First-principles data

Q: What does HSE06 (on a learned potential's structures, which DFT didn't relax again where its forces were small, with any size correction from that potential's own relaxations, and in HSE06's lattice) give for monoclinic Hf$_{7}$Mg$_{4}$N$_{12}$ (space group C2, no. 5) (ion: Cu, by: interstitial, directions: 1)?
A: The migration barrier for interstitial Cu along the easiest path, by HSE06 is 6.77 eV.

Q: What does a search for hops corrected in HSE06 (with a learned potential, which alone relaxed some or all structures) give for GaAlN2 (space group Pmc21)?
A: The migration barrier for interstitial Cu along the easiest path, by HSE06 is 0.67 eV.

Task: estimate the HSE06 (on a learned potential's structures, which DFT didn't relax again where its forces were small, with any size correction from that potential's own relaxations, and in HSE06's lattice) result for Bi2W2O9 (space group Pbcn).
Answer: migration barrier for interstitial Cu along the easiest path, by HSE06 0.75 eV

Q: What does a search for hops corrected in HSE06 (with a learned potential, which alone relaxed some or all structures) give for triclinic Sc$_{2}$GeO$_{5}$ (space group P$\bar{1}$, no. 2) (ion: Cu, by: interstitial, directions: 1)?
A: The migration barrier for interstitial Cu along the easiest path, by HSE06 is 0.87 eV.

Q: What does a search for hops corrected in HSE06 (with a learned potential, which alone relaxed some or all structures) give for trigonal Nb$_{6}$Si$_{2}$O$_{11}$ (space group P$\bar{3}$m1, no. 164) (ion: Cu, by: interstitial, directions: 1)?
A: The migration barrier for interstitial Cu along the easiest path, by HSE06 is 3.62 eV.

Q: What does a search for hops corrected in HSE06 (with a learned potential, which alone relaxed some or all structures) give for trigonal Ga$_{10}$Zn$_{6}$Ge$_{9}$N$_{26}$ (space group P3, no. 143) (ion: Cu, by: interstitial, directions: 1)?
A: The migration barrier for interstitial Cu along the easiest path, by HSE06 is 5.17 eV.

Q: What does a search for hops corrected in HSE06 (with a learned potential, which alone relaxed some or all structures) give for orthorhombic hafnia (space group Pbca, no. 61) (ion: Cu, by: interstitial, directions: 1)?
A: The migration barrier for interstitial Cu along the easiest path, by HSE06 is 1.94 eV.

Task: estimate the HSE06 (on a learned potential's structures, which DFT didn't relax again where its forces were small, with any size correction from that potential's own relaxations, and in HSE06's lattice) result for orthorhombic Cs$_{4}$SO$_{4}$Te (space group Pmc2$_{1}$, no. 26) (ion: Cu, by: interstitial, directions: 1).
Answer: migration barrier for interstitial Cu along the easiest path, by HSE06 1.19 eV

Task: estimate the HSE06 (on a learned potential's structures, which DFT didn't relax again where its forces were small, with any size correction from that potential's own relaxations, and in HSE06's lattice) result for Cs2TiO3 (space group Cmcm) (ion: Cu, by: interstitial, directions: 1) (remark: here with no correction for the supercell's size).
Answer: migration barrier for interstitial Cu along the easiest path, by HSE06 1.14 eV